Calculations on RaPdF4 (space group Cmc21) with DFT-HSE06 yield a theoretical E_g^dir of 3.73 eV.
Calculations on CuAs2O4 (space group P42/mbc) with DFT-HSE06 yield a theoretical E_g^dir of 3.84 eV.